ZnFe(PO$_{4}$)$_{2}$ (P2$_{1}$/m) was studied in HSE06 hybrid DFT, where its theoretical band gap equals 0.0 eV.
Within r2SCAN meta-GGA, Mg$_{5}$Ni$_{6}$Sn (Cmmm) is found to have a theoretical band gap of 0.0 eV.
LaNbRh$_{2}$Bi$_{2}$ (Pmn2$_{1}$) was studied in r2SCAN meta-GGA, where its theoretical band gap equals 0.7 eV.
Within HSE06 hybrid DFT, RbMnThS$_{4}$ (P$\bar{1}$) is found to have a theoretical band gap of 1.2 eV.